DFT results

a-InGaZnO4, In atom (bonded to 5 O; 3.02 Å from the defect) at interstitial H (charge -1; as a hydroxyl; nearest metals Ga at 2.2 Å, Ga at 2.5 Å, Ga at 2.7 Å, Zn at 2.8 Å and In at 3.0 Å); LAK on r2SCAN geometries (remark: such values missed their lab check, which had only other elements; a learned potential made the glass; metals trap two of the electrons, and in HSE06 such forms are almost never as stable as charge +1; includes a lasting rearrangement of the glass); ¹¹⁵In NMR quadrupolar coupling parameter C_Q 222 MHz